First-principles data

| Crystal | Symmetry | Theory | Remark | Transverse speed of sound in a polycrystal [km/s] | Elastic Debye temperature [K] |
|---|---|---|---|---|---|
| Ag3Cd2Ge2LiSe6Te2 | P1 | PET-OMat-S (machine-learned potential) | - | 1.630 | 178.9 |
| Cd3SnTe4 | Pm-3m | r2SCAN meta-GGA | - | 1.924 | 208.1 |
| Ir2MgRu2Sc3Zn4 | Cm | PET-OMat-S (machine-learned potential) | - | 2.348 | 311.6 |
| ordered Cs0.25Rb0.75AuO | Imm2 | MACE-MPA-0 (machine-learned potential) | - | 1.246 | 140.0 |
| ordered MgAl1.5Ga0.5O4 | R-3m | DFT (PBEsol) | - | 4.845 | 752.9 |
| Al3BaH3Ra2Si3 | R3 | PET-MAD-S 1.6 (machine-learned potential) | - | 2.528 | 295.2 |
| C2Co2Cr3FeY2 | Fmmm | PET-OMat-S (machine-learned potential) | not the ground state | 3.228 | 457.1 |
| CuS3ScSn | Cmc2_1 | DFT (PBEsol) | - | 2.723 | 333.0 |
| Nb3Ta3W | Cm | PET-OMAD-S (machine-learned potential) | - | 1.544 | 201.4 |
| ZrNi6Pt2 | Immm | EAM (force field) | - | 2.072 | 299.7 |
| NbTa3W3 | Amm2 | PET-MAD-S 1.6 (machine-learned potential) | - | 2.014 | 260.8 |
| BaSrZn6In | P3m1 | DFT (PBEsol) | - | 1.512 | 183.0 |